DFT results

monoclinic ordered AgBSe0.5S1.5 in C2, S_{Se} defect / r²SCAN with HSE06 band edges (remark: further charges may be stable; Its formation energy is below zero at every Fermi level, so either the crystal takes up this defect in bulk, or a competing phase that would limit it isn't listed) / transition level above valence band (0/-2) 2.37 eV / transition level below conduction band (0/-2) 0.37 eV
monoclinic Ge3SeS2 in P2_1/m, H_{i} defect / DD-RSH-CAM / transition level above valence band (+1/-1) 0.49 eV / transition level below conduction band (+1/-1) 0.36 eV
trigonal Cu2ScInO4 in P-3m1, Mg_{Sc} defect / r²SCAN with HSE06 band edges (remark: further charges may be stable) / transition level above valence band (0/-1) 0.35 eV / transition level below conduction band (0/-1) 1.76 eV
orthorhombic ScNbO4 in Pnc2, V_{O} defect, 4c site (0.19, 0.21, 0.29) / r²SCAN with HSE06 band edges (remark: further charges may be stable) / transition level above valence band (+2/+1) 3.45 eV / transition level below conduction band (+2/+1) 1.47 eV / transition level above valence band (+1/0) 4.08 eV / transition level below conduction band (+1/0) 0.83 eV